Simulation summary

Compound	Symmetry	Method	ΔHf [eV per atom]
TiTa2NbGe4	I-4m2	DFT-PBEsol	-0.2
Ta2MoN3	P-6	DFT-PBEsol	-1.0
TiMoN	I41md	PET-OMat-S (machine-learned potential)	-0.9
Au4Al3Ga5	P-43m	DFT-PBEsol	-0.3